Simulation summary

Rb2CoMnS4 (Fddd, #70) by r²SCAN+rVV10 -> EFG tensor eigenvalue Vzz for S -5.37 ×10²¹ V/m², electric field gradient asymmetry η at the sulfur nucleus 0.59, absolute value of the nuclear quadrupole coupling constant of sulfur 9.00 MHz, highest S NQR frequency 4.76 MHz
ZrFeCo2 (R-3m, #166) by r²SCAN -> EFG tensor eigenvalue Vzz for Co 5.29 ×10²¹ V/m², electric field gradient asymmetry η at the cobalt nucleus 0.56, absolute value of the nuclear quadrupole coupling constant of cobalt 53.8 MHz, highest Co NQR frequency 11.1 MHz
NiRu2Al3 (Cmmm, #65) by r²SCAN -> EFG tensor eigenvalue Vzz for Ni 1.78 ×10²¹ V/m², electric field gradient asymmetry η at the nickel nucleus 0.57, absolute value of the nuclear quadrupole coupling constant of nickel 6.98 MHz, highest Ni NQR frequency 3.67 MHz, EFG tensor eigenvalue Vzz for Ru -1.71 ×10²¹ V/m², electric field gradient asymmetry η at the ruthenium nucleus 0.13
Ca3AtCl5 (Cmmm, #65) by r²SCAN+rVV10 -> EFG tensor eigenvalue Vzz for At 34.6 ×10²¹ V/m², electric field gradient asymmetry η at the astatine nucleus 0.64